In3GaSb4 (P-43m), (321) surface by r2SCAN+rVV10 -> surface energy γ 0.46 J/m^2
Rb$_4$Hf$_3$S$_{14}$ (10$\bar{1}$) surface (C2/c) by r2SCAN+rVV10 -> surface energy γ 0.26 J/m^2
VCoB$_3$ (101) surface (Cmcm), spin-unpolarized by r2SCAN meta-GGA -> surface energy γ 2.65 J/m^2
LuCu$_4$In (10$\bar{1}$3) surface (P6$_3$mc) by r2SCAN meta-GGA -> surface energy γ 1.55 J/m^2
Pt$_5$B$_2$ (11$\bar{3}$) surface (C2/m) by r2SCAN meta-GGA -> surface energy γ 0.99 J/m^2
Ca$_3$Ga$_3$Sn$_2$O$_{12}$ (211) surface (Ia$\bar{3}$d) by r2SCAN meta-GGA -> surface energy γ 1.26 J/m^2
Ru$_2$Al$_3$ (10$\bar{1}$0) surface (P$\bar{3}$m1) by r2SCAN meta-GGA -> surface energy γ 1.88 J/m^2
AgBiOSe (P4/nmm), (111) surface by r2SCAN meta-GGA -> surface energy γ 0.50 J/m^2
3R-calcium disilicide (20$\bar{2}$5) surface (R$\bar{3}$m) by r2SCAN+rVV10 -> surface energy γ 1.10 J/m^2
Y$_4$SnN$_3$ (10$\bar{1}$3) surface (P6$_3$/mmc) by r2SCAN meta-GGA (remark: perhaps lowered by a distortion) -> surface energy γ 1.52 J/m^2
Ba$_3$ZrRu$_2$O$_9$ (11$\bar{2}$3) surface (P6$_3$/mmc) by r2SCAN meta-GGA -> surface energy γ 1.30 J/m^2
Ca$_3$Ga$_2$O$_6$ (001) surface (I4/mmm) by r2SCAN+rVV10 -> surface energy γ 1.19 J/m^2
WGeAs (20$\bar{1}$) surface (C2/m) by r2SCAN meta-GGA -> surface energy γ 1.10 J/m^2
chromatite (calcium chromate), (310) slab, spin-unpolarized by r2SCAN meta-GGA -> surface energy γ 0.47 J/m^2
Cu2InS3 (Cc), (33-1) surface by r2SCAN meta-GGA -> surface energy γ 0.56 J/m^2
Mg$_2$Ni$_3$Zn (11$\bar{2}$0) surface (P6$_3$/mmc), spin-unpolarized by r2SCAN meta-GGA -> surface energy γ 1.62 J/m^2
NaRhBi (Pnma), (001) surface by r2SCAN+rVV10 -> surface energy γ 0.79 J/m^2
NiAs-type IrSn (10$\bar{1}$0) surface by r2SCAN meta-GGA -> surface energy γ 1.32 J/m^2
defect chalcopyrite mercury gallium telluride (103) surface by r2SCAN+rVV10 -> surface energy γ 0.48 J/m^2
TmRh6Si4 (P-6m2), (11-22) surface by r2SCAN meta-GGA -> surface energy γ 2.13 J/m^2
Fe$_2$CoAl (100) surface (F$\bar{4}$3m) by r2SCAN meta-GGA -> surface energy γ 2.33 J/m^2
ThTc2Al10 (Cmcm), (011) surface by r2SCAN meta-GGA -> surface energy γ 1.68 J/m^2
Ga2GeTe (I-42d), (110) surface by DFT (PBEsol) -> surface energy γ 0.57 J/m^2
Tl$_3$S$_2$ (100) surface (P2$_1$) by r2SCAN+rVV10 -> surface energy γ 0.32 J/m^2